PBEsol + harmonic transition-state theory on rescaled r²SCAN geometries and vibrations run on IrSi (space group Pnma, orthorhombic), migration of the nitrogen interstitial, along the [010] axis of most rapid transport, exposed to NH3 and H2 at 1 bar each, treated as a dilute solid solution with no compound precipitation (remark: not checked against measurements; reaching this path from the most stable site may cost more) finished: common logarithm of the permeability coefficient in atoms per metre per second at 100 °C = -26.5, common logarithm of the permeability coefficient in atoms per metre per second at 400 °C = -4.3, common logarithm of the permeability coefficient in atoms per metre per second at 800 °C = 6.2
G0W0@r²SCAN + r²SCAN relaxation energies run on wurtzite BeO, carbon-on-beryllium substitution (CBe) (remark: an unsure finite-size correction; the host's gap may be too narrow; not converged with the cell's size; not checked against measurements) finished: E(2-/3-) - E_VBM = 8.11 eV, E(3-/4-) - E_VBM = 8.79 eV
r2SCAN meta-GGA run on Ge diffusion along the Σ5 (210)[001] symmetric tilt grain boundary in fcc Cu (remark: this method missed its lab check) finished: Ge–V pair migration energy along [001] (Cu sites) = 0.63 eV, Ge–V pair migration energy along [1-20] (Cu sites) = 0.63 eV, Ge interstitial(cy) migration barrier along [001] = 0.69 eV, Ge interstitial(cy) migration barrier along [1-20] = 1.00 eV
r²SCAN+rVV10 run on wurtzite-type GaN with strontium substituted on 12.5% and tin on 12.5% of the cation sites, fully relaxed, single Ga36Sr6Sn6N48 SQS finished: effective coordination number around Ga = 3.9, mean interatomic distance from Ga to its bonded neighbors = 1.960 Å, effective coordination number around Sn = 4.0, mean interatomic distance from Sn to its bonded neighbors = 2.077 Å, effective coordination number around Sr = 4.1, mean interatomic distance from Sr to its bonded neighbors = 2.399 Å
LDA + Kubo-Greenwood on PBEsol geometries run on HfAl (space group Cmcm, orthorhombic), random distribution of aluminum vacancies, Al-site fraction 12%, overall site fraction 6.2/100, no phonons, direction-averaged (remark: not checked against measurements) finished: ρ0 = 100 micro-ohm cm, specific residual resistivity of the defects ρ0/c = 16 μΩ cm per % of sites
optB88-vdW//r²SCAN+rVV10 run on amorphous Si3N4 with 4.3 NH2 and 4.3 NH per nm², reaction [C5H7O2]* + Ru(chd)(CO)3 → [C5H7O2]Ru(chd)(CO)2* + CO (Ru(chd)(CO)3 = tricarbonyl(1,3-cyclohexadiene)ruthenium) at a full inhibitor layer of acetylacetone (enol) (bound by Hacac + NH2* → C5H7O2* + NH3; 3.4 per nm²), less one molecule per cell,, 1.16 nm² cell (remark: not checked against measurements; a lower path may exist; from a constrained structure, not a true saddle; its edge-sharing tetrahedra may be unusually reactive; one patch of a glass that a learned potential made; the slab has a lower form) finished: transition-state energy relative to the separated reactants = 0.87 eV, energy barrier with respect to the adsorbed state = 1.86 eV
r²SCAN+rVV10 run on β-phase ZrF4(100) with a single added ZrF4 unit, reaction Zr(py)* + pyridine(g) → Zr(py)2* (py = pyridine) at the added Zr atom (originally bonded to 6 F), 1.54 nm² surface cell (remark: not checked against measurements; a state may be metastable; crowded by its periodic images) finished: reaction energy of the ligand uptake step = -1.42 eV
r²SCAN + defect scattering theory run on Al2Ti (space group Cmmm, orthorhombic), titanium on the aluminum site (TiAl), Al(4j), setting with a < b (remark: not checked against measurements) finished: direction-averaged residual resistivity per atomic percent in the dilute limit = 49.3 μΩ cm per at.%, dρ_0,a/dc (c → 0) = 32.3 μΩ cm per at.%, residual resistivity increase per at.% of defects along [010], dilute limit = 47.0 μΩ cm per at.%, specific residual resistivity along the c axis (dilute limit) = 68.5 μΩ cm per at.%